DFT results

Task: estimate the rev-vdW-DF2 result for Ni(Me-amd)2 adsorbed on Al/Ni-terminated NiAl(110) (Me-amd: N,N'-dimethylacetamidinate).
Answer: nearest-neighbor distance from adsorbate Ni to surface Ni 2.50 Å, shortest interfacial Ni–Al bond, adsorbate Ni to surface Al 2.62 Å, shortest interfacial N–Al bond, adsorbate N to surface Al 2.00 Å, length of the Ni–N bond in the adsorbed state 1.95 Å, longest intra-adsorbate C-N bond length 1.48 Å and r(C–C) within the adsorbate 1.51 Å

Task: estimate the TASK result for an O vacancy near the interface of SiO2 on Si(110) (5.5 Å into the amorphous SiO2 from interface 2, at a site bonded to 2 Si) (remark: one site in one model; one charge is only metastable; the same calculation in HSE06 missed its lab check).
Answer: energy of the +1/0 charge transition level above the valence-band maximum of silicon -1.93 eV

Q: What does ωB97M-V//ωB97X-D3(BJ) give for dissociative electron capture by gaseous AlHBr to give AlH + Br⁻ (remark: not checked against measurements)?
A: The 0 K thermochemical threshold energy is -0.46 eV.

Task: estimate the PBE0-D3(BJ)/SMD//B3LYP-D4 result for the cleavage of the Si–O bond by aqueous F⁻ in the Si(OH)3-OSiH3 cluster model of SiO2 (no further explicit waters, etchant at 1 mol/L, associative path) (remark: this method missed its lab check; the change with temperature is unreliable; with so few waters the separated reactants lie too high, so the etchant seems too reactive).
Answer: log10 of the Eyring rate constant per bond (s⁻¹) at 80 °C and 1 M etchant 7.3